Calculated properties

Crystal  Symmetry  Case  Method  Remark  Result
gas-phase oxidative addition TaHCp2 + CH3OH → TaH2(CH3O)Cp2  -  -  ωB97M-V//ωB97X-D3(BJ)  this method missed its lab check on transition metals' reaction enthalpies; strong spin-orbit coupling is left out; the path may end in a higher isomer of the product  ΔH of reaction at 298 K -135.7 kJ/mol; Gibbs free energy of reaction at 100 °C and 1 bar -68.3 kJ/mol; Gibbs free energy of reaction at 200 °C and 1 bar -50.0 kJ/mol; Gibbs free energy of reaction at 300 °C and 1 bar -31.8 kJ/mol; Gibbs free energy of reaction at 400 °C and 1 bar -13.6 kJ/mol
Rh_2 on H-terminated Ge(100)-(2×1), one H per dimer atom  -  minimum-energy geometry found, adsorbate–surface reaction allowed  rev-vdW-DF2  the same calculation in r2SCAN+rVV10 missed its lab check; an atom lies within the surface; the lowest form lies wholly beneath the top layer; it reacts with the surface, and a lower structure may well be missing  −E$_{form}$ per atom of the adsorbed cluster, relative to isolated adatoms (positive = stable) 0.88 eV; ΔE per atom relative to bulk metal 0.63 eV
4H-silicon carbide  -  C-site Cl complexed with a C-on-Si antisite defect, 4H polytype, charge 0, spin 1/2, on the hexagonal site of C and the quasi-cubic site of Si, about Cs symmetry, nucleus: C with 4 Si at 1.88 to 1.89 Å, 4.4 Å from the atom with the most spin  r²SCAN on HSE06 geometries  -  spin-up minus spin-down electron count in the atom's Voronoi cell 0.016 electrons
SiO$_2$(101) (α-cristobalite, 4.9 single silanols/nm²)  -  reaction O-SiHCl2* + H2O2 → O-SiCl2(OH)* + H2O (oxidant's insertion; following O-H* + SiHCl3 → O-SiHCl2* + HCl; the grafted Si is bonded to one O of the surface), 1.63 nm² supercell  r²SCAN+rVV10  not checked against measurements  binding energy of the reactant to the surface (negative if bound) -0.72 eV; E$_{rxn}$ (non-interacting reactants to non-interacting products) -4.96 eV; ΔE$_{rxn}$ from separated reactants to products still adsorbed on the surface -5.11 eV; ΔE for desorption of the volatile product 0.15 eV
m-hafnium oxide  -  O vacancy complexed with Hf-site Ti, lowest formation energy configuration for each q  DD-r²SCAN  the supercell may bias an open shell's anisotropy; not checked against measurements  slope of the defect formation energy versus biaxial strain in the (001) plane (tensile positive) for charge state 0 52 meV/%; strain coefficient of the formation energy for uniaxial stress along [100], tension positive, charge state q = 0 5 meV/%
m-phase ZrO$_2$ (P21/c) containing germanium at 6.25% and tin at 6.25% of all cations  -  zero stress, one Zr$_{28}$Ge$_2$Sn$_2$O$_{64}$ special quasirandom structure (SQS)  r²SCAN+rVV10  -  ECN(Ge) 5.2; mean bond length of germanium atoms 1.905 Å; ECN(Zr) 6.4; mean bond length of zirconium atoms 2.129 Å; ECN(Sn) 6.3; mean bond length of tin atoms 2.094 Å
F$_2$ on pristine rutile-type TiO$_2$(110)  -  coverage 0.87 × 10¹⁴ cm⁻², molecular state  r²SCAN+rVV10  not checked against measurements; depends on the slab's thickness; at best metastable, as a reacted form is lower in r2SCAN+rVV10  adsorption energy (negative if bound) -0.33 eV
AlAs (aluminum arsenide)  F$\bar{4}$3m  compressive loading in the [100] direction, uniaxial stress state  r2SCAN  -  compressive load per unit instantaneous area at 0.8% axial shortening 0.64 GPa; compressive load per unit instantaneous area at 2% axial shortening 1.56 GPa; compressive load per unit instantaneous area at 4% axial shortening 2.95 GPa; compressive load per unit instantaneous area at 6% axial shortening 4.17 GPa; compressive load per unit instantaneous area at 8% axial shortening 5.24 GPa; compressive load per unit instantaneous area at 10% axial shortening 6.17 GPa
amorphous InGaZnO_x (In/Ga/Zn molar ratio 1/4/1)  -  Zn atom (bonded to 5 O at 1.94 to 2.39 Å), undefected host, quenched structure no. 8  HSE06 on r²SCAN geometries  such values missed their lab check; a learned potential made the glass  ⁶⁷Zn NQCC (C_Q) -18.0 MHz
amorphous InGaZnO4  -  O atom (neighbours Zn at 1.91 Å (which has 4 O), Ga at 1.93 Å (5 O), In at 2.06 Å (5 O); 3.18 Å from the defect) at an O vacancy with one H 2.3 Å away (charge -1; as H on metal; the missing O was bonded to 3 In and 1 Ga; the metals nearest to the vacant site are In at 1.9 Å, In at 1.9 Å, Ga at 2.1 Å, In at 2.6 Å and Ga at 3.6 Å)  HSE06 ΔSCF on r²SCAN geometries  not checked against measurements; a learned potential made the glass; it may ionize in a larger cell; metals trap two of the electrons, and in HSE06 such forms are almost never as stable as charge +1; without the cell's charged background, about 0.2 eV higher per unit of positive charge  O 1s BE shift vs. mean O BE of the defect-free film -0.49 eV
reaction Ni(CH2CHCH2)(Cp)* → Ni(CH2CHCH2)* + (Cp)* on Al/Ni-terminated NiAl(110) precovered with 3.0 (Cp) per nm²  -  surface cell area 1.64 nm²  RPBE//rev-vdW-DF2  the barrier may be too high, as the path starts above the reactants' lowest state; DFT didn't follow the whole path; the reactant is unbound in this method, so this means little  energy barrier for the surface reaction from the adsorbed initial state 3.15 eV
the reaction H2* + F* → HF* + H* on Ru(0001) precovered with 11.8 F per nm²  -  1.02 nm² cell  r²SCAN+rVV10//rev-vdW-DF2  the same calculation in rev-vdW-DF2 missed its lab check on clean surfaces' barriers; it binds differently on the clean surface  transition-state destabilization relative to the clean surface, both energies referenced to the gas (positive = less stable) 1.61 eV
aqueous-phase In–O bond scission via O-attack of NH$_2$OH on the In$_2$O$_3$ model cluster In(OH)$_2$(H$_2$O)-OIn(OH)$_2$(H$_2$O)  -  plus 3 explicit H2O, etchant conc. 1 M, route beginning with attachment of the incoming group to the metal  ωB97M-V/SMD//B3LYP-D4  this method missed its lab check; the metal has fewer neighbors than in many solids, so may react far more easily than its film; the metal may hold too few waters; ωB97M-V's barriers on metals are below measured ones; forms with a further bridge, which can be much lower, were left out  gas-phase electronic contribution to ΔG‡ at 25 °C 126.6 kJ/mol; continuum solvation contribution to the Gibbs energy of activation at 25 °C -67.7 kJ/mol; ΔZPE‡ at 25 °C -7.9 kJ/mol; thermal correction to ΔH‡ at 25 °C (ZPE not included) 4.7 kJ/mol; −TΔS‡ at 25 °C -12.5 kJ/mol
gaseous NiHBr  -  name: bromohydridonickel  G0W0@ωB97X-D3(BJ)//ωB97X-D3(BJ)  not checked against measurements  binding energy of occupied level 7, counted from the highest, with levels of like energy grouped 12.2 eV; binding energy of occupied level 8, counted from the highest, with levels of like energy grouped 13.0 eV; binding energy of occupied level 9, counted from the highest, with levels of like energy grouped 13.5 eV; binding energy of occupied level 10, counted from the highest, with levels of like energy grouped 13.7 eV; binding energy of occupied level 11, counted from the highest, with levels of like energy grouped 14.4 eV; binding energy of occupied level 12, counted from the highest, with levels of like energy grouped 14.7 eV
Au (gold)  Fm$\bar{3}$m  substitutional Mo  RPBE on r²SCAN geometries  not checked against measurements  Mo defect formation energy (reference: elemental bulk Mo) 1.40 eV
B1 magnesium oxide  -  H interstitial complexed with O-site F, charge +1, spin 1/2, about C3v symmetry, nucleus: Mg with 1 H at 2.00 Å and 6 O at 2.08 to 2.16 Å, 2.0 Å from the atom with the most spin  PBEsol on HSE06 geometries  this charge is never the stable one; the isotropic part lacks core polarization  isotropic HFCC of magnesium-25 2.68 MHz; anisotropic ²⁵Mg hyperfine coupling constant b (A∥ = a + 2b) -0.22 MHz
Ni(CH$_3$)Cl + H → NiCl + CH$_4$ reaction with all species adsorbed on Ni(111)  -  -  rev-vdW-DF2  the saddle is only one stage's, and another may be higher; DFT didn't follow the whole path  breaking Ni-C bond distance at the TS 1.97 Å; forming C-H bond distance at the TS 1.62 Å; imaginary frequency of the transition state (magnitude, rigid slab) 532 cm-1; net QTAIM charge on the adsorbate in the transition state -0.23 e; ZPVE correction to the forward barrier height 0.00 eV
wurtzite AlN  P63mc  B on Al's site next to Zr on Al's site, charge 0, spin 1/2, about C1 symmetry, nucleus: N with 4 Al at 1.90 to 1.92 Å, 3.5 Å from the atom with the most spin  DD-PBE0 on HSE06 geometries  -  isotropic hyperfine parameter A$_{iso}$ of ¹⁴N 6.78 MHz; nitrogen-14 anisotropic hyperfine parameter (A∥ − a)/2 0.48 MHz; e²Qq/h (¹⁴N) 0.41 MHz; spin-up minus spin-down electron count in the atom's Voronoi cell 0.023 electrons
5-fold site on the GaF$_3$(01$\bar{1}$2) surface  -  reaction Ga* + 3 F* + 3 H2O(g) → Ga vacancy + Ga(OH)3(g) + 3 HF(g) at a top Ga atom (originally bonded to 5 F), 2.01 nm² surface cell  RPBE//r²SCAN+rVV10  r2SCAN+rVV10 missed its lab check on which materials etch  energy of the overall reaction per atom removed 3.00 eV
ferroelectric Pca2_1 ZrO$_2$(001) film sandwiched between Mo(110) electrodes under short-circuit conditions  -  8 cation planes thick, bcc Mo strained to fit the film, abrupt single-domain model, polarization counted from cubic fluorite, polarized from bottom to top, with one O moved from the film's outermost layer into the electrode at the top interface, one per 80 Å², neutral cell, planes counted from the interface that the polarization points away from  r²SCAN+rVV10  not checked against measurements  defect-induced band-edge shift in cation plane 1 (referenced to E$_F$) 0.01 eV; defect-induced band-edge shift in cation plane 2 (referenced to E$_F$) 0.03 eV; defect-induced band-edge shift in cation plane 3 (referenced to E$_F$) 0.05 eV; defect-induced band-edge shift in cation plane 4 (referenced to E$_F$) 0.07 eV; defect-induced band-edge shift in cation plane 5 (referenced to E$_F$) 0.08 eV; defect-induced band-edge shift in cation plane 6 (referenced to E$_F$) 0.09 eV
amorphous In$_2$O$_3$ (a-In$_2$O$_3$)  -  In atom (bonded to 6 O; 2.71 Å from the defect) at interstitial H (charge +1; as a hydroxyl; nearest metals In at 2.7 Å, In at 2.7 Å, In at 2.7 Å, In at 3.2 Å and In at 3.8 Å)  r2SCAN  such values missed their lab check, which had only other elements; a learned potential made the glass; the structure isn't a minimum in HSE06  ¹¹⁵In C_Q 146 MHz; asymmetry parameter of the nuclear quadrupole interaction 0.80
a-Si$_3$N$_4$ with 4.3 F/nm² and 4.3 NH/nm²  -  O atom (in CO; bonded to C) of reacted CO (inserted into a surface Si-N bond), θ = 0.86 nm⁻²  r²SCAN ΔSCF on r²SCAN+rVV10 geometries  not checked against measurements; one small patch, and a learned potential made the glass; the surface is metastable, as it has a lower form; other products may be lower  O 1s BE shift (reference: O attached to C in CO vapor) -6.74 eV; initial-state contribution to the O 1s core-level shift relative to O bonded to C in gas-phase CO -3.49 eV; final-state relaxation contribution to the O 1s chemical shift from oxygen bonded to carbon in the free CO molecule -3.25 eV
the reaction BH2OC(CH3)(CHC(CH3)(O))* → acac* + BH2* on Mo(110)  -  acac: acetylacetonate  harmonic transition-state theory on RPBE//rev-vdW-DF2  a lower, chelated state may have been missed  log10 k$_f$(200 °C) in s⁻¹ 8.5; log10 k$_f$(300 °C) in s⁻¹ 9.4; log10 k$_f$(400 °C) in s⁻¹ 10.1
HBr adsorbed on zinc-blende ZnS(110), with one H2S for each top Zn, a third of them split into SH and H  -  coverage 0.82 per nm², intact  HSE06-D3//r²SCAN+rVV10  not checked against measurements; at best metastable, as a reacted form is lower in r2SCAN+rVV10  adsorption energy (negative if bound) -0.44 eV
CuAl2  I4/mcm  Ru-N pair (Ru on Cu's site and interstitial N), θ phase structure, 96-site supercell  PBEsol on rescaled r²SCAN geometries  not checked against measurements  E$_b$ of the most stable configuration found (E$_b$ > 0 for attraction) 0.093 eV
Ta(CH$_3$)$_3$Cl$_2$* + H* → Ta(CH$_3$)$_2$Cl$_2$* + CH$_4$* at the Al-terminated (110) facet of Al$_3$Ta with 17.2 H per nm² already preadsorbed  -  surface cell area 1.4 nm²  optB88-vdW//rev-vdW-DF2  the same calculation in rev-vdW-DF2 missed its lab check on clean surfaces' barriers; the barrier may be too high, as the path starts above the reactants' lowest state; the surface itself rearranges; the layer rearranges into a higher form than its reference, and a lower one may exist; the search may have missed a lower arrangement of the layer; may include a further rebuilding of the surface; the clean surface was searched harder than the layer; it binds differently on the clean surface  transition-state destabilization relative to the clean surface, both energies referenced to the gas (positive = less stable) 2.17 eV
the reaction Ti(C6H6)2(g) + 1/2 Si2H6(g) → TiSi(s) + 2 C6H6(g) + 3/2 H2(g)  -  -  r²SCAN+rVV10//rev-vdW-DF2  this method missed its lab check, putting depositions too far uphill  ΔE$_{elec}$ of reaction -1.67 eV; Gibbs free energy change at 200 °C for gaseous reactants and products each at 1 bar -2.79 eV; Gibbs free energy change at 300 °C for gaseous reactants and products each at 1 bar -3.01 eV; Gibbs free energy change at 400 °C for gaseous reactants and products each at 1 bar -3.23 eV
a shorted capacitor of wurtzite Al0.67Sc0.33N (0001) on Al(111) and under Ru(0001)  -  8 cation planes thick, ordered alloy with zigzag chains of the rarer cation, fcc Al and hcp Ru strained to fit the film, abrupt single-domain model, polarized away from the top interface, planes counted from the interface that the polarization points away from  r²SCAN+rVV10  not checked against measurements  polar cation–anion offset (out of plane, cation plane no. 7) 0.48 Å; polar cation–anion offset (out of plane, cation plane no. 8) 0.53 Å
monoclinic zirconia  P2$_1$/c  O vacancy complexed with Zr-site Nb, charge -2, spin 1/2, on the O site with 4 Zr at a mean 2.21 Å, about C1 symmetry, nucleus: Nb with 6 O at 2.07 to 2.36 Å, part of the defect and with the most spin  DD-PBE0 on HSE06 geometries  transition-metal guests' couplings missed their lab check; the orbital term is left out, and may be large  dipolar ⁹³Nb hyperfine coupling T (A∥ = A$_{iso}$ + 2T) -65.3 MHz
gaseous Sc(tBu)Cl2  -  name: (tert-butyl)dichloroscandium  G0W0@ωB97X-D3(BJ)//ωB97X-D3(BJ)  not checked against measurements  binding energy of occupied level 1, counted from the highest, with levels of like energy grouped 8.6 eV; binding energy of occupied level 2, counted from the highest, with levels of like energy grouped 11.4 eV; binding energy of occupied level 3, counted from the highest, with levels of like energy grouped 11.6 eV; binding energy of occupied level 4, counted from the highest, with levels of like energy grouped 12.0 eV; binding energy of occupied level 5, counted from the highest, with levels of like energy grouped 12.4 eV; binding energy of occupied level 6, counted from the highest, with levels of like energy grouped 12.5 eV
gaseous WH4Cl  -  -  ωB97X-D3(BJ)  -  permanent electric dipole moment (μ) 0.67 D
Ga dangling bond (backed by three N) after Br addition, near the interface of SiO$_2$ on the polar faces of GaN  -  0.7 Å deep in GaN, interface 1, Ga-face (0001) GaN/SiO$_2$  HSE06  one site in one model; the passivant also bonds to other atoms; this method missed its lab check  isotropic 79Br hyperfine parameter at the most spin-polarized atom in charge state +1 60.9 MHz